First-principles data

| formula | space group | method | elastic constant C44 [GPa] | Poisson's ratio (Hill average) | longitudinal speed of sound in a polycrystal [km/s] | transverse speed of sound in a polycrystal [km/s] | elastic Debye temperature [K] |
|---|---|---|---|---|---|---|---|
| tetragonal ordered TaW0.2Mo0.8 | P4/mmm | EAM (force field) | 102.7 | 0.322 | 4.837 | 2.479 | 323.3 |